{"compound": "AsOF", "space_group": "Cc", "system": "under 4 GPa", "method": "r2SCAN+D3(BJ)", "volume [Å³/atom]": 14}